DFT results

Task: estimate the r²SCAN result for GaMn4V3 in Pmmm, orthorhombic.
Answer: saturation magnetization 0.45 T and spin polarisation at the Fermi level 29 %

Task: estimate the r²SCAN result for RhNiCoNb in Pmmm, orthorhombic.
Answer: average Nb Bader charge 1.33 e, average Co Bader charge -0.20 e, average Ni Bader charge -0.34 e and average Rh Bader charge -0.79 e

Q: What does r²SCAN give for Mo4Ti in R-3m, rhombohedral?
A: The C11 is 363 GPa, the C12 is 168 GPa, the C13 is 187 GPa, the C33 is 332 GPa, the C44 is 121 GPa and the C14 is 24.8 GPa.

Task: estimate the r²SCAN result for AlMoFe2 in Fm-3m, cubic.
Answer: free-carrier plasma energy without interband screening 4.27 eV, lowest volume plasmon energy Ep 20.94 eV, absorptance averaged over the solar spectrum in the opaque limit 41 %, daylight transmittance of a 10 nm film 18 % and average interband dielectric loss factor ε″ over the 800–2500 nm band 33

Task: estimate the HSE06 result for DySm2Li3Se6 in C2/m, monoclinic (remark: 4f levels left out).
Answer: calculated direct band gap 2.81 eV

Q: What does r²SCAN give for Sn2Ag4Ca3 in C2/m, monoclinic?
A: The calculated energy gap including spin-orbit interaction is 0.00 eV.

Task: estimate the r2SCAN+rVV10 result for Cu2KCsI4 in I222, orthorhombic.
Answer: effective mass of electrons along the crystallographic c axis 1.7 m_0, conduction-band effective mass along a 2.0 m_0 and electron effective mass along the b axis 2.8 m_0

Task: estimate the r2SCAN+U result for CoP4O11 in P21/c.
Answer: average Co Bader charge 1.58 e, average P Bader charge 3.87 e and average O Bader charge -1.55 e

Q: What does r²SCAN give for MgPtCuAl in F-43m?
A: The σ_abs/V for a small spherical nanoparticle in water at λ = 400–700 nm is 24 μm²/μm³ and the σ_abs/V for a small spherical nanoparticle in water at λ = 700–1350 nm is 1.8 μm²/μm³.

Q: What does HSE06 give for AgTeCl in C2/m, monoclinic?
A: The calculated energy gap including spin-orbit interaction is 0.00 eV.

Task: estimate the r2SCAN+rVV10 shifted to the HSE06 gap result for Sc2GeSe4 in Fd-3m, cubic.
Answer: RI (long-wavelength limit) 3.47, electronic dielectric constant 12.0, n at 589 nm 2.90, E_onset (direct absorption, α = 1/μm) 1.29 eV, calculated absorption onset relative to the band gap 0.04 eV and E_onset (direct absorption, α = 10/μm) 1.30 eV

Task: estimate the r²SCAN result for ScTiPd4 in Cmcm.
Answer: average Bader volume of Sc 10.1 Å3, average Bader volume of Ti 10.1 Å3 and average Bader volume of Pd 18.6 Å3

Q: What does r²SCAN give for LiPuBe2H8 in P-3?
A: The Pu-site μ_spin magnitude (incl. SOC) is 4.17 Bohr magnetons and the total spin magnetization with SOC is 4.88 μB per formula unit.

Q: What does r²SCAN give for ScMg3Rh4 in R-3m?
A: The Sc 3d PDOS at EF (states/eV/Sc atom) is 0.23 and the Rh 4d PDOS at EF (states/eV/Rh atom) is 0.50.

Task: estimate the r2SCAN+rVV10 result for GaGdBa2S5 in P-1, triclinic.
Answer: atomic volume 26.3 Å³/atom

Task: estimate the r2SCAN+rVV10 result for CH3N5 in P212121, orthorhombic.
Answer: energy above the hull (EAH) 214 meV per atom, crystal binding energy relative to isolated atoms 4.28 eV per atom and crystal density 1.80 g/cm³